- Mg2CdZnO4 (Pm): PBEsol (remark: doubtful) static dielectric constant 8.1
- rock-salt sodium hydride: PBE static dielectric constant 9.9
- ScInGa2O6 (P-3m1): PBEsol static dielectric constant 17.9
- MgZnGe₂O₆ (R3, rhombohedral): PBE static dielectric constant 14.2
- LiH (Fm-3m): PBEsol static dielectric constant 14.1; vs lab value: static permittivity 12.9 (table mostly at 300 K)
- Sc₃GaO₆ (R3, rhombohedral): PBEsol static dielectric constant 19.4
- WMoO₄ (P6̄m2, hexagonal): PBE+D3(BJ) (remark: doubtful) static dielectric constant 10.9
- HfZrTi₂O₈ (Pm, monoclinic): PBEsol static dielectric constant 10.8